Task: estimate the a collision-limit estimate on PBE0-D3(BJ) with Lindemann falloff result for the gas-phase reaction Rh(CH2CHCHCH2)Cp → Rh(CH2CHCHCH2) + Cp (remark: not checked against measurements).
Answer: common logarithm of an upper bound to k in s⁻¹ at 300 °C, N2 bath gas at 100 Pa -17.7